monoclinic CuBS₂ in P2₁ by PBEsol -> mean distance from the Cu site to its 5 nearest neighbours 2.292 Å
monoclinic LaCu₃Ge in Cm by PBEsol -> mean distance from the Cu site to its 5 nearest neighbours 2.505 Å
CuP2 in P21/c by r2SCAN -> mean distance from the Cu site to its 5 nearest neighbours 2.372 Å